DFT results

When the band of the C-C stretch of CH bonded to two C and Ir (mixed with the scissor of CH2 bonded to two C; bend of CH bonded to two C and Ir; one mode per cell) at the reacting site after the step O-H* + Ir(MeCp)(chd) → O-Ir(chd)* + MeCpH (chd = 1,3-cyclohexadiene) on hydroxylated α-cristobalite SiO2(101) (single silanols, 4.9 OH/nm²) (1.6 nm² surface cell) is calculated with rev-vdW-DF2 (remark: such values missed their lab check in r2SCAN+rVV10; the product may have lower forms), the harm. freq. is 1419 cm⁻¹.